Computed values

According to DFT-PBEsol, Au₂SeSiTe₃Zn [P1, no. 1] has a calculated energy gap of 0.6 eV.

At the DFT-PBEsol level, Ca₃CdO₄ [Pmmm, no. 47] (remark: doubtful) shows an orientationally averaged effective hole mass (harmonic average) of 1.032 mₑ.

At the MN15 level, Al₅As₃In₂P₄ [R3m, no. 160] shows a calculated minimum vertical band gap of 3.309 eV.

At the DFT-r2SCAN level, La4PdO8 [Cmmm] (remark: doubtful: two programs disagree under PBEsol) shows a calculated energy gap of 1.6 eV.

At the DFT (LDA) level, In₂NTi₆ [P-3m1, no. 164] (pressurized to 4.5 GPa) shows a density of states within about 0.2 eV of the Fermi energy of 1.219 states/eV per atom.

According to DFT-r2SCAN, As₂CuSb [I-42d, no. 122] (biaxially strained by +3% in the (001) plane) has an ε_zz (z normal to the (001) plane) of -3.214 %.

At the DFT-r2SCAN level, In₂O₇Si₂ [Fd-3m, no. 227] (biaxially strained by -1% in the (001) plane) (remark: doubtful) shows an orientationally averaged effective hole mass (harmonic average) of 1.591 mₑ.

At the r2SCANh level, S₂Sn [P2₁/c, no. 14] shows a calculated minimum vertical band gap of 3.037 eV. Experimentally, S2Sn (CdI2 type, P-3m1) has a smallest direct gap of 2.88 eV (single crystal, forbidden direct transitions, optical absorption).